Calculated properties

When orthorhombic YScInN₃ in Imm2 is calculated with DFT-PBE, the lattice parameter a is 3.343 angstrom, the lattice parameter b is 4.744 angstrom, the cell parameter along the c axis is 9.934 angstrom, the density is 6.128 g/cc, the average nearest-neighbor distance is 2.308 angstrom and the average bond length from In to its 6 closest atoms is 2.388 angstrom.
When the Cl_Se defect in trigonal selenium in P3₁21 (1-in-27 doping, with +3% equibiaxial strain parallel to (0001)) is calculated with PBE+D3(BJ), the lattice parameter a is 4.183 angstrom, the cell parameter along the c axis is 5.025 angstrom, the average bond length at the dopant site (2 nearest neighbors) is 2.761 angstrom and the volume change per atom is -0.487 %.
We ran DFT-PBEsol on the In_Cd defect in rhombohedral CdHgTe₂ in R3m (25% In-doped) and found that its lattice parameter a is 4.641 angstrom, its cell parameter along the c axis is 22.61 angstrom, its average bond length at the dopant site (4 nearest neighbors) is 2.871 angstrom and its volume change per atom is 2.095 %.
When rhombohedral MgCd₂Zn₂S₅ in R3m is calculated with DFT-r2SCAN, the lattice parameter a is 7.948 angstrom and the cell parameter along the c axis is 49.23 angstrom.
When the In_Pb defect in orthorhombic PbTi₃O₈ in Cmmm (on 1 of 4 sublattice sites) is calculated with DFT-PBEsol, the lattice parameter a is 6.610 angstrom, the lattice parameter b is 6.632 angstrom, the cell parameter along the c axis is 6.115 angstrom, the average bond length at the dopant site (6 nearest neighbors) is 2.143 angstrom and the volume change per atom is -0.400 %.
When gallium antimonide is calculated with DFT-PBE, the lattice parameter a is 6.216 angstrom, the density is 5.296 g/cc, the average nearest-neighbor distance is 2.692 angstrom and the average bond length from Ga to its 4 closest atoms is 2.692 angstrom. Experimentally, it has a = 6.096 Å (zincblende, 298 K) and a density of 5.65 g/cm³ (sphalerite, X-ray density).
We ran rev-vdW-DF2 on trigonal Sc₂Ge₂S₅ in P3̄m1 and found that its lattice parameter a is 3.761 angstrom and its cell parameter along the c axis is 15.19 angstrom.
We ran DFT-PBEsol on In substituting for Ge in TiGeO4 in Cmmm (25% In) and found that its lattice parameter a is 6.512 angstrom, its lattice parameter b is 6.461 angstrom, its cell parameter along the c axis is 2.957 angstrom, its average bond length at the dopant site (6 nearest neighbors) is 2.113 angstrom and its volume change per atom is 4.459 %.